First-principles data

Task: estimate the PBEsol result for a (010) slab of barium magnesium arsenide (Ba3Mg2As4) in C2/m (slab thickness = 6.8 Å) (remark: doubtful: the gap is so narrow that the bands may be crossed or inverted).
Answer: calculated band-gap energy 0.08 eV

Task: estimate the PBEsol result for DyAgTe2 in P-421m.
Answer: calculated band-gap energy 0.00 eV

Task: estimate the PBEsol result for a (100) slab of La-Co-Bi compound La4CoBi2 in I4/mmm (slab thickness = 12.4 Å).
Answer: vacuum work function 2.96 eV

Q: What does PBEsol give for a (100) slab of HfGeO4 (hafnium germanate) in P-42_1m (slab thickness = 4.6 Å)?
A: The EA is 4.97 eV.